Calculations on the vacancy-oxygen pair (V_B–O_N) in h-boron nitride (P6₃/mmc) (at the measured lattice, charge -1, spin 1/2, about C2v symmetry, nucleus: N with 2 B at 1.39 to 1.40 Å, with the most spin, mean of 2 alike) with HSE06 yield a ¹⁴N A-tensor eigenvalue of smallest magnitude of 77.5 MHz, a ¹⁴N A-tensor eigenvalue of intermediate magnitude of 80.6 MHz, a largest-magnitude principal value of the ¹⁴N hyperfine tensor of 145 MHz and a part of the ¹⁴N hyperfine constant a_iso due to core-electron spin polarization of -21.5 MHz.
With HSE06, we obtain for the oxygen-magnesium pair (Oᵢ–Mg_Si) in beta-silicon nitride (charge -1, spin 1/2, about Cs symmetry, nucleus: N with 3 Si at 1.74 Å, 2.97 Å from the atom with the most spin) a ¹⁴N A-tensor eigenvalue of smallest magnitude of -0.30 MHz, a ¹⁴N A-tensor eigenvalue of intermediate magnitude of -0.33 MHz, a largest-magnitude principal value of the ¹⁴N hyperfine tensor of 2.52 MHz and a part of the ¹⁴N hyperfine constant a_iso due to core-electron spin polarization of -0.81 MHz.
Calculations on Ca on Al's site next to Ti on Al's site in wurtzite AlN (P63mc) (charge -1, spin 1/2, about Cs symmetry, nucleus: N with 3 Al at 1.86 to 1.87 Å and 1 Ti at 2.05 Å, 2.05 Å from the atom with the most spin) with HSE06 yield a ¹⁴N A-tensor eigenvalue of smallest magnitude of -0.40 MHz, a ¹⁴N A-tensor eigenvalue of intermediate magnitude of -4.10 MHz, a largest-magnitude principal value of the ¹⁴N hyperfine tensor of -4.34 MHz and a part of the ¹⁴N hyperfine constant a_iso due to core-electron spin polarization of -0.36 MHz.
Calculations on gold on the gallium site (Au_Ga) in gallium nitride (GaN) (charge 0, spin 1, about Cs symmetry, nucleus: N with 3 Ga at 1.88 to 1.93 Å and 1 Au at 2.12 Å, 2.12 Å from the atom with the most spin, mean of 2 alike) with HSE06 (remark: the ground state is unsure) yield a ¹⁴N A-tensor eigenvalue of smallest magnitude of -0.50 MHz, a ¹⁴N A-tensor eigenvalue of intermediate magnitude of 1.87 MHz, a largest-magnitude principal value of the ¹⁴N hyperfine tensor of 10.5 MHz and a part of the ¹⁴N hyperfine constant a_iso due to core-electron spin polarization of -4.21 MHz.
Calculations on the fluorine-fluorine pair (F_O–F_O) in sinoite (disilicon dinitride oxide) (charge -1, spin 1/2, about Cs symmetry, nucleus: N with 3 Si at 1.71 to 1.80 Å, 1.8 Å from the atom with the most spin, mean of 2 alike) with HSE06 (remark: this charge is never the stable one) yield a ¹⁴N A-tensor eigenvalue of smallest magnitude of 17.4 MHz, a ¹⁴N A-tensor eigenvalue of intermediate magnitude of 17.5 MHz, a largest-magnitude principal value of the ¹⁴N hyperfine tensor of 23.9 MHz and a part of the ¹⁴N hyperfine constant a_iso due to core-electron spin polarization of -1.65 MHz.
Calculations on Mg on Al's site next to N on O's site in alpha-Al2O3 (R-3c) (charge -1, spin 1/2, about C1 symmetry, nucleus: N with 3 Al at 1.86 to 1.96 Å and 1 Mg at 2.18 Å, part of the defect and with the most spin) with HSE06 yield a ¹⁴N A-tensor eigenvalue of smallest magnitude of -19.6 MHz, a ¹⁴N A-tensor eigenvalue of intermediate magnitude of -19.8 MHz, a largest-magnitude principal value of the ¹⁴N hyperfine tensor of 97.2 MHz and a part of the ¹⁴N hyperfine constant a_iso due to core-electron spin polarization of -38.0 MHz.
Calculations on N on O's site next to Ti on Mg's site in MgO (Fm-3m) (charge -1, spin 1, about C2 symmetry, nucleus: N with 5 Mg at 2.05 to 2.07 Å and 1 Ti at 2.08 Å, part of the defect, 2.08 Å from the atom with the most spin) with HSE06 yield a ¹⁴N A-tensor eigenvalue of smallest magnitude of -0.01 MHz, a ¹⁴N A-tensor eigenvalue of intermediate magnitude of -2.12 MHz, a largest-magnitude principal value of the ¹⁴N hyperfine tensor of -3.16 MHz and a part of the ¹⁴N hyperfine constant a_iso due to core-electron spin polarization of -0.16 MHz.